DFT results

Compound; Symmetry; System; Functional; Remark; Result
half-Heusler ZrRhSb; -; on the lattice of NbRhSb; r²SCAN+SOC; -; computed E_g^dir 2.335 eV
TaNbRh₂Pt₂Zn₂; C222; -; r2SCAN; -; formation energy from the elements -0.65 eV/atom
rubidium bisulfide; Cmcm; -; PBEsol; without LO-TO splitting; top zone-centre optical mode 2535 cm⁻¹
GaAl₄P₅; I-4; -0.8% biaxial strain in the (001) plane; r2SCAN; -; "a-axis lattice constant 8.577 Å; length of lattice vector c 5.509 Å; density 2.724 g/cm3; average nearest-neighbor distance 2.361 Å; distance from gallium to the closest atom in its first coordination shell 2.362 Å; distance from Ga to its farthest first-shell neighbor 2.362 Å"